With DFT (PBEsol), we obtain for SnAu2BaTe3Se (No. 1) a crystal density of 7.286 g/cm^3, an average distance from each atom to its closest neighbor of 2.684 Å, a length of lattice vector a of 6.871 Å, a unit-cell parameter b of 6.940 Å, a c lattice constant of 6.968 Å and an average distance from the Te site to its 2 nearest neighbors of 2.701 Å.
With AM05, we obtain for Ag2LiSbSe4 (No. 111) a hole effective mass (harmonic mean over directions) of 0.899 mₑ, a Hill-averaged shear modulus GH of 4.22 GPa, a polycrystalline Young's modulus (Hill) of 11.18 GPa, a second-order elastic constant C11 of 16.78 GPa and a second-order elastic constant C12 of 11.41 GPa.
With DFT (r2SCAN), we obtain for NiCu6 (R-3m) a crystal density of 9.204 g/cm^3, an average distance from each atom to its closest neighbor of 2.438 Å, a length of lattice vector a of 4.003 Å, a c lattice constant of 17.16 Å and an average Cu-site bond length (first coordination sphere) of 2.579 Å.
Calculations on CoMn2Si (No. 139) with SevenNet-l3i5 (machine-learned potential) yield a Hill-averaged shear modulus GH of 69.98 GPa, a polycrystalline Young's modulus (Hill) of 184.4 GPa, a second-order elastic constant C11 of 322.7 GPa, a second-order elastic constant C12 of 21.91 GPa, a second-order elastic constant C13 of 160.9 GPa and a second-order elastic constant C33 of 185.1 GPa.
Calculations on CdPt6Fe (No. 123) with r2SCAN+SOC yield a magnetic moment per atom of 0.56 μB per atom.
With DFT-LDA, we obtain for Cu2AgTi (No. 25) (in the CoAgCu2 lattice) (remark: doubtful) a N(E) within ~0.2 eV of EF of 0.373 states/eV per atom.
Calculations on TaMo7 (P4/mmm) with PET-MAD-S 1.6 (machine-learned potential) yield a second-order elastic constant C44 of 92.46 GPa, a VRH Poisson's ratio of 0.269, a vL (polycrystal) of 5.230 km/s, a transverse wave speed cT in a polycrystalline solid of 2.941 km/s and a Debye temperature from elastic constants of 386.6 K.
Calculations on CoIr3 (No. 139) with WC yield a magnetic moment per atom of 0.27 μB per atom.
Calculations on In3Ga2Sb4As (I-4m2) with MGGAC yield a hole effective mass (harmonic mean over directions) of 0.140 mₑ.
With r2SCAN+rVV10, we obtain for Mn2TiS6 (No. 12) (at 1 GPa) a magnetic moment per atom of 0.67 μB per atom.
With rev-vdW-DF2, we obtain for ordered PtIn0.75Ga0.25 (No. 139) (remark: doubtful: it includes the strain energy of another functional's geometry) an E_form of -0.31 eV/atom.
With DFT (r2SCAN), we obtain for W5V3 (Cmmm) (remark: doubtful: two programs disagree under PBEsol) a reflectance (589 nm) of 58.41 %, a refractive index n (λ = 589 nm) of 3.534, a k at 589 nm of 3.665 and a k at 193 nm of 3.319.
With PET-OMat-S (machine-learned potential), we obtain for Zn4Cu3Ag (No. 123) an E_form of -0.06 eV/atom.
Calculations on yttrium bromide (YBr3) (No. 176) (in the CeBr3 lattice) with DFT (PBEsol) yield a conduction-band effective mass of 1.34 mₑ.
With MACE-MPA-0 (machine-learned potential), we obtain for Li3Pt12Co (No. 123) a second-order elastic constant C44 of 104.4 GPa, a VRH Poisson's ratio of 0.313, a vL (polycrystal) of 4.120 km/s, a transverse wave speed cT in a polycrystalline solid of 2.149 km/s and a Debye temperature from elastic constants of 293.6 K.
Calculations on perovskite KNiF3 (Pm-3m) (+1.5% biaxial strain in the (001) plane) with DFT (PBEsol) yield a magnetic moment per atom of 0.00 μB per atom.
Calculations on Pt2BaSi (No. 59) with DFT (PBEsol) yield an E_form of -0.84 eV/atom.
With hybrid DFT (HSE06), we obtain for ordered SrCoGe0.5Si0.5 (No. 99) (in the Sr2Rh2GeSi lattice) a N(E) within ~0.2 eV of EF of 0.402 states/eV per atom.
With MACE-MPA-0 (machine-learned potential), we obtain for Lu3Y5Sb8 (No. 166) a Hill-averaged shear modulus GH of 35.54 GPa, a polycrystalline Young's modulus (Hill) of 88.91 GPa, a second-order elastic constant C11 of 104.2 GPa, a second-order elastic constant C12 of 31.02 GPa, a second-order elastic constant C13 of 43.21 GPa and a second-order elastic constant C33 of 91.88 GPa.
With r2SCAN+rVV10, we obtain for C4H4N6S2 (C2/c) (at 8 GPa) a hole effective mass (harmonic mean over directions) of 1.823 mₑ.
Calculations on tungsten diarsenide (WAs2) (No. 12) (biaxially strained by -1.2% in the (100) plane) with DFT (r2SCAN) yield a V/N of 16.8 Å³/atom.
With hybrid DFT (HSE06), we obtain for RuGe4 (No. 152) (remark: doubtful: the average over energy may be far from the value at the Fermi level itself, and can even change the other way) a N(E) within ~0.4 eV of EF of 0.330 states/eV per atom.
With HSE12s, we obtain for NiPd4Co3 (No. 25) (-1% strain applied along the [010] axis) a N(E) within ~0.2 eV of EF of 0.327 states/eV per atom, a spin polarisation in the vicinity of the Fermi level of -37.90 % and a maximum local spin moment of 2.652 Bohr magnetons.
Calculations on Al5Zn (Pmma) with PET-OMat-S (machine-learned potential) yield a V/N of 16.4 Å³/atom.
Calculations on C2H9N11O8 (No. 15) with rVV10 (remark: doubtful: two programs disagree under rVV10) yield a hole effective mass (harmonic mean over directions) of 6.344 mₑ.
Calculations on ordered NaTaSe1.5S0.5 (No. 156) with DFT (PBEsol) yield a second-order elastic constant C13 of 38.32 GPa, a second-order elastic constant C33 of 121.4 GPa, a second-order elastic constant C44 of 38.42 GPa, a VRH Poisson's ratio of 0.238, a vL (polycrystal) of 4.318 km/s and a transverse wave speed cT in a polycrystalline solid of 2.532 km/s.
With SOGGA, we obtain for GaInCuAgSe4 (No. 82) (biaxially strained by +1% in the (100) plane) a V/N of 24.1 Å³/atom.
Calculations on Ga4Co3Mn (No. 123) with AM05 yield a magnetic moment per atom of 0.30 μB per atom.
With PET-MAD-S 1.6 (machine-learned potential), we obtain for InAu6Sb (No. 25) (+1.5% strain applied along the [100] axis) (remark: doubtful: it relaxed to a cell whose proportions differ from the given one's by over 8%) a strain energy per atom of 0.408 meV/atom and a uniaxial tensile stress (negative in compression) of 0.435 GPa.
With PBEsol+SOC, we obtain for PtRhMo2 (No. 65) a N(E) within ~0.2 eV of EF of 0.748 states/eV per atom.
Calculations on C3H8ClNO4 (No. 14) with r2SCAN+D3(BJ) (remark: doubtful) yield a hole effective mass (harmonic mean over directions) of 5.225 mₑ.
With DFT (PBEsol), we obtain for ZnAu6Ti (No. 123) a magnetic moment per atom of 0.00 μB per atom.